RPBE ΔSCF on r2SCAN+rVV10 geometries gives a surface Ni atom (bonded to 4 Si, and to N and Ta of the adsorbate; 0.4 Å above the adsorbate-free surface's top heavy atom) beside reacted Ta(NMe2)5 (split into C8H24N4Ta (on Ni and Si) and C2H6N (on Ni and Si)) on bare Pnma-NiSi(010) (shortest cell edge along b) (adsorption density 0.44 nm⁻²) (remark: its lab check passed, but had no case like this; the thin slab distorts; the surface is metastable, as it has a lower form; its calibration, in a metal, may not carry over; other products may be lower) a Ni 2p3/2 core-level binding energy (CLBE, Fermi-level reference, aligned to one measured peak) of 853.13 eV.